Computed values

crystal & space group & lab value & theory & cell length a [Å] \\
\hline
cubic Fe$_{3}$SnC & Pm-3m, cubic & a = 3.85 Å (fcc ordered ternary carbide, X-ray diffraction) & DFT-PBEsol & 3.782 \\